Simulation summary

compound & space group & theory & Hill shear modulus [GPa] & polycrystalline Young's modulus (Hill) [GPa] & elastic tensor component C$_{11}$ [GPa] & elastic tensor component C$_{12}$ [GPa] & elastic tensor component C$_{13}$ [GPa] & elastic tensor component C$_{33}$ [GPa] \\
\hline
ZnInAsSe & R3m & GGA-PBEsol & 25.84 & 67.51 & 98.09 & 40.90 & 34.81 & 106.1 \\